First-principles data

O-deficient site (V_O) with added H close to the a-HfO$_{2}$/a-Al$_{2}$O$_{3}$ interface (5.5 Å into the amorphous HfO2 from interface 1) was studied in DFT-HSE06 (remark: one site in one model; shallow levels aren't counted; the passivant doesn't stay bonded at the defect; includes a wider rearrangement of the stack), where its q(E$_{F}$ = E$_{VBM}$), a-HfO$_{2}$ equals 3 e and its equilibrium defect charge in the n-type limit, E$_{F}$ = E$_{C}$ of amorphous HfO$_{2}$ equals 1 e.